Within PBEsol, Ga5Al2SbAs6 (R3m) (4 GPa) is found to have a volume change of -5.254 %.

Sn2PtSe6 (P-3m1) (4.5 GPa) was studied in PBE+D3(BJ), where its volume change equals -8.235 %.